First-principles data

self-consistent phonons (a learned potential corrected by PBEsol, on DFT's structure as the potential relaxed it when warm) gives KCaI3 (R-3c) (temperature: 300) a lowest static frequency in the superlattice at 300 K by SCPH in a potential corrected to PBEsol of 8 cm⁻¹, a static frequency of the softest mode that doubles the cell at 300 K by SCPH in a potential corrected to PBEsol of 8 cm⁻¹, a static frequency of the lowest optical mode at Γ at 300 K by SCPH in a potential corrected to PBEsol of 8 cm⁻¹, an anharmonicity σ at 300 K by SCPH as relaxed by a learned potential corrected to PBEsol of 0.51, a volume at 300 K by SCPH in a potential corrected to PBEsol of 43.02 Å³ per atom and a vibrational free energy at 300 K by SCPH in a potential corrected to PBEsol of -98.5 meV per atom. self-consistent phonons (a learned potential corrected by PBEsol, on DFT's structure as the potential relaxed it when warm) gives Heusler Pd2HfAl (Fm-3m) (temperature: 300) a lowest static frequency in the superlattice at 300 K by SCPH in a potential corrected to PBEsol of 26 cm⁻¹, a static frequency of the softest mode that doubles the cell at 300 K by SCPH in a potential corrected to PBEsol of 40 cm⁻¹, a static frequency of the lowest optical mode at Γ at 300 K by SCPH in a potential corrected to PBEsol of 87 cm⁻¹, an anharmonicity σ at 300 K by SCPH in a potential corrected to PBEsol of 0.32, a volume at 300 K by SCPH in a potential corrected to PBEsol of 16.21 Å³ per atom and a vibrational free energy at 300 K by SCPH in a potential corrected to PBEsol of -41.9 meV per atom. self-consistent phonons (a learned potential corrected by PBEsol, on DFT's structure as the potential relaxed it when warm) gives NaAg2BiCl6 (R-3) (temperature: 300) a lowest static frequency in the superlattice at 300 K by SCPH in a potential corrected to PBEsol of 12 cm⁻¹, a static frequency of the softest mode that doubles the cell at 300 K by SCPH in a potential corrected to PBEsol of 13 cm⁻¹, a static frequency of the lowest optical mode at Γ at 300 K by SCPH in a potential corrected to PBEsol of 23 cm⁻¹, an anharmonicity σ at 300 K by SCPH as relaxed by a learned potential corrected to PBEsol of 0.48, a volume at 300 K by SCPH in a potential corrected to PBEsol of 27.04 Å³ per atom and a vibrational free energy at 300 K by SCPH in a potential corrected to PBEsol of -60.2 meV per atom.